{"compound": "ordered Sn3Mg0.5Zn0.5O4", "system": "freestanding sheet, +1% in-plane biaxial strain", "method": "DFT-PBEsol", "mean distance to the nearest neighbour [Å]": 2.105, "height between the outermost atoms [Å]": 2.366, "shortest distance from O to its first shell of neighbours [Å]": 1.987, "longest distance from O to its first shell of neighbours [Å]": 2.258}
{"compound": "CaAl2HfO6", "space_group": "#44", "system": "ε_[100] = +2.4%, uniaxial", "method": "GLLB-SC", "hole mass (harmonic mean over directions) [m_e]": 1.483}